First-principles data

monoclinic HfO2, Ta(Hf), in its lowest form at each charge
functional: DFT-r2SCAN
remark: the supercell may bias an open shell's anisotropy; not checked against measurements
change in formation energy per unit tensile biaxial strain in the (001) plane for charge state -1 with the Fermi level at the valence band maximum: -30 meV/%
formation energy strain slope, uniaxial tension ∥ [100], q = -1, E_F − E_VBM = 0: -58 meV/%

scission of surface-bound Al(CH3)2 into surface-bound Al(CH3) and CH3 on Rh(111)
functional: r2SCAN+rVV10//rev-vdW-DF2
remark: this method puts whole depositions too far uphill; the slab's lower magnetic state isn't used
energy of reaction with all species adsorbed separately: -0.25 eV